Calculated properties

Crystal  Symmetry  System  Theory  Remark  Result
amorphous In-Ga-Zn oxide (In:Ga:Zn = 2:1:2)  -  O atom (of a hydroxyl; neighbours Zn at 2.11 Å (which has 4 O), In at 2.28 Å (5 O), In at 2.48 Å (5 O); H at 0.982 Å; 0.98 Å from the defect) at interstitial H (charge +1; as a hydroxyl; nearest metals In at 2.5 Å, Zn at 2.7 Å, In at 2.8 Å, Ga at 2.9 Å and In at 3.1 Å)  LAK ΔSCF on r2SCAN geometries  a learned potential made the glass; without the cell's charged background, about 0.2 eV higher per unit of positive charge  core-level O 1s binding-energy shift (relative to its element's mean in the defect-free film) 1.34 eV
an isolated pair of neutral La and Au atoms  -  lowest electronic state found, spin-unrestricted  scalar-relativistic MP2  unlike r2SCAN's  net number of unpaired spins (2.2 Å apart) 0.00; net number of unpaired spins (2.4 Å apart) 0.00
H₃PO₄-aided reaction of Si(NH₂)₂(OH)-N(SiH₃)₂ (SiN cluster model) with liquid water to break the Si-N bond  -  3 further explicit waters, etchant at 1 mol/L, associative path  ωB97M-V/C-PCM//B3LYP-D4  this method missed its lab check; in ωB97M-V/SMD it lies below a neighboring minimum, so is no barrier from that side  Gibbs energy of the fourth transition state relative to the separated reactants (H transfer, 25 °C) -46.5 kJ/mol; Gibbs energy of the seventh transition state relative to the separated reactants (H transfer, 25 °C) 4.9 kJ/mol
reaction cyclo[C(CHC)CHCHCHCH]* → cyclo[C(CHC)CCHCHCH]* + H* on Al-terminated RuAl(100)  -  -  optB88-vdW//rev-vdW-DF2  the same calculation in rev-vdW-DF2 missed its lab check; the program warned about an electronic state  activation barrier from the adsorbed reactant 1.50 eV
Ti_6/Si(100)-p(2×2), clean, asymmetric dimers  -  unreacted with the surface  r2SCAN+rVV10  this method missed its lab check; an atom lies within the surface; a larger cell may hold a lower, longer shape; rests on an intact structure that is metastable against reacting with the surface; the program warned about an electronic state; the flat form isn't level  energy of the heaped or upright form less the flat-lying form 1.27 eV
beta-Ga2O3  C2/m  vacancy of Ga next to a vacancy of O, charge 0, spin 1/2, on the Ga site with 4 O at a mean 1.84 Å and the O site with 3 Ga at a mean 1.91 Å, about Cs symmetry, nucleus: O with 4 Ga at 1.89 to 2.14 Å, 2.71 Å from the atom with the most spin, mean of 2 alike  PBEsol on HSE06 geometries  -  isotropic ¹⁷O hyperfine coupling a -3.11 MHz; axial ¹⁷O hyperfine coupling b (A∥ = a + 2b) -5.71 MHz; quadrupole coupling eQVzz/h of ¹⁷O -2.07 MHz; net spin on the atom (in its Voronoi cell) 0.033 electrons
interstitial hydrogen in amorphous indium gallium oxide (In:Ga = 1:1)  -  180-atom sample no. 5, Fermi level at the conduction band minimum, against ½H2  hybrid DFT (HSE06)  a learned potential made the glass; not checked against measurements  formation energy at the most stable site (charge +1) -1.12 eV; formation energy at the most stable site (charge -1, counting only the hydride at -1) 0.85 eV
Mo(110) + 8.0 F nm⁻² (terrace)  -  etch step *MoOF2 + *F → MoOF3(g) (the Mo is an adatom, and takes F from the terrace), 1.12 nm² cell  rev-vdW-DF2//r2SCAN+rVV10  not checked against measurements; the open-shell product is less sure  overall barrier (largest rise from any state to a later one, desorption included) 3.66 eV
O-site vacancy in a low-density amorphous InGaZnO₄ model (5.53 g/cm³)  -  -  r2SCAN + transition-state theory  a learned potential made the glass; not checked against measurements  standard deviation over samples of the activation energy of the defect's diffusivity (charge +2, 100 to 400 °C) 0.20 eV
D019 Ni₃Sn  -  (10-11) top surface, current along [-12-10], single crystal with fully diffuse surfaces  r2SCAN + a Boltzmann size-effect model  not checked against measurements; its bulk resistivity comes from a calculation that missed its lab check  square-wire resistivity at 295 K (5 nm wide) 63.4 μΩ cm; square-wire resistivity at 295 K (10 nm wide) 40.4 μΩ cm; square-wire resistivity at 295 K (20 nm wide) 28.5 μΩ cm
gas-phase dissociative ionization e⁻ + GeMe3(NHtBu) → GeMe3⁺ + NHtBu + 2 e⁻  -  -  PBE0-D3(BJ)//ωB97X-D3(BJ)  not checked against measurements  thermochemical threshold energy at 0 K 9.63 eV
amorphous 1:3:6 indium-gallium-zinc oxide  -  In atom (neighbours O at 2.14, 2.17, 2.17, 2.17, 2.23 and 2.27 Å; nearest metal Zn at 3.01 Å; 7.01 Å from the defect) at an O vacancy (charge +1; the missing O was bonded to 1 In, 1 Ga and 1 Zn; nearest metals In at 2.1 Å, Ga at 2.2 Å, Zn at 2.4 Å, Zn at 3.2 Å and Ga at 3.2 Å)  LAK on r2SCAN geometries  not checked against measurements; a learned potential made the glass; it may ionize in a larger cell; the isotropic part lacks core polarization; this form is never the stable one in HSE06  isotropic ¹¹⁵In hyperfine coupling 56.4 MHz; principal ¹¹⁵In hyperfine value (smallest in size) 55.8 MHz; principal ¹¹⁵In hyperfine value (middle in size) 56.0 MHz; principal ¹¹⁵In hyperfine value (largest in size) 57.5 MHz